Simulation summary

Formula; System; Functional; Remark; Harmonic frequency [1/cm]
α-cristobalite SiO2(101) surface with 4.9 single silanol groups per nm²; "loss peak (mostly the O-H stretch of weakly hydrogen-bonded OH bonded to Si; the higher in wavenumber of 2 such) in the infrared difference spectrum (after less before, reacting groups only, field normal to the surface, 20 cm-1 line width) of the step O-HfCl3* + O → O-HfOCl2* + Cl (earlier: HfCl4 binds at O-H and loses Cl as HCl), lateral cell size 1.6 nm²"; r2SCAN+rVV10; "such values missed their lab check in r2SCAN+rVV10; the product may have lower forms"; 3777
aminated monoclinic HfO2(001) with 3.8 bridging NH2 and 3.8 bridging OH per square nanometre; "band of the twist of NH2 bonded to two Hf (mixed with the wag of NH2 bonded to two Hf; one mode per cell) at the reacting site after the step N-H* + HfCl4 → N-HfCl3* + HCl, lateral cell size 1.1 nm²"; rev-vdW-DF2; "such values missed their lab check in r2SCAN+rVV10; the product may have lower forms"; 684